DFT results

Ca3Pd8Zn intermetallic (space group R3m) by r²SCAN -> Ca 3d partial density of states at the Fermi level per eV per Ca atom 0.28, Pd 4d partial density of states at the Fermi level per eV per Pd atom 0.57, Zn 3d partial density of states at the Fermi level per eV per Zn atom 0.004
C13H11Cl2N3O3 (space group P21) by r2SCAN+rVV10 shifted to the HSE06 gap -> energy at which direct absorption first reaches 1 per micrometre 2.99 eV, calculated absorption onset relative to the band gap 0.00 eV, energy at which direct absorption first reaches 10 per micrometre 3.41 eV, direct optical absorption coefficient α at λ = 589 nm 0.00 per μm, theoretical maximum power conversion efficiency of a 0.5 μm thick solar cell from direct absorption 4.4 %
Cs6SI2Br2 (space group C2/m) by r2SCAN + SOC -> r²SCAN bandgap including SOC 2.25 eV
La4Ni3In16 intermetallic (space group P4/mmm) by r²SCAN -> nearest-neighbour bond length d(Ni–In) 2.59 angstrom, first-neighbor distance r(In–In) 2.87 angstrom, nearest-neighbour bond length d(La–In) 3.31 angstrom
Sc2ZnSn intermetallic (space group P4/mmm) by r²SCAN -> size of the Zn NMR quadrupolar coupling CQ 16.8 MHz, highest Zn NQR frequency 5.04 MHz, main component Vzz of the EFG tensor at Sn -13.4 ×10²¹ V/m², ηQ(Sn) 0.00
K3Tm2SbTe6 (space group C2/m) by r2SCAN+rVV10 -> effective electron mass at 11° to the ab-plane normal 1.1 m_e, effective mass of electrons at an angle of 11° to the crystallographic a axis 1.8 m_e, me*[010] 3.2 m_e
CuCrRhSe4 (space group Imma) by r²SCAN -> DOS at the Fermi level 0.42 per eV per atom
Sr2BeSi2O7 (space group P-42_1m) by r²SCAN -> energy above the hull (EAH) 2 meV/atom, energy of cohesion 6.27 eV/atom, mass density 3.90 g/cm³
TaMnNi4 (space group F-43m) by r²SCAN -> saturation magnetisation μ_0M_s 0.73 T, DOS spin polarization at EF -9 %
sodium lead indium telluride NaPbInTe3 (space group P2_1/m) by r2SCAN+rVV10 -> main component Vzz of the EFG tensor at In -9.26 ×10²¹ V/m², ηQ(In) 0.23, size of the In NMR quadrupolar coupling CQ 173 MHz, highest In NQR frequency 28.7 MHz
TaV4W5 intermetallic (space group P4/mmm) by r²SCAN -> hyperbolic bandwidth 0.00 eV, mean imaginary part of the interband dielectric function from 800 to 2500 nm 26
magnesium manganese oxide MgMn4O8 (space group Pc) by r2SCAN+U -> nearest-neighbour bond length d(Mn–O) 1.84 angstrom, nearest-neighbour bond length d(Mg–O) 1.97 angstrom
barium strontium neptunium oxide BaSrNp2O6 (space group Cmmm) by HSE -> calculated VBM–CBM gap 3.0 eV
TiGeO4 (space group P21/c) by r²SCAN -> Bader volume averaged over Ti sites 6.8 Å³, Bader volume averaged over Ge sites 6.1 Å³, Bader volume averaged over O sites 11.6 Å³
C11H16Cl3N3OV (space group P2_1) by r2SCAN+rVV10 shifted to the HSE06 gap -> refractive index n along [010] at λ = 589 nm 1.67, index of refraction at 589 nm for light polarized perpendicular to the ab-plane 1.72, RI at 589 nm (along a) 1.77
Sc5Mg4 intermetallic (space group I4/mmm) by r²SCAN -> first-neighbor distance r(Mg–Mg) 3.14 angstrom, first-neighbor distance r(Sc–Sc) 3.16 angstrom, nearest-neighbour bond length d(Sc–Mg) 3.22 angstrom